{"formula": "indium zinc oxide (amorphous, 1 In per 5 Zn)", "case": "O atom (bonded to 4 Zn at 1.91 to 2.06 Å), sample 2, generated by quenching, no defect introduced", "xc": "HSE06 on r²SCAN geometries", "remark": "such values missed their lab check; a learned potential made the glass", "nuclear quadrupole coupling constant C_Q of ¹⁷O [MHz]": -2.05}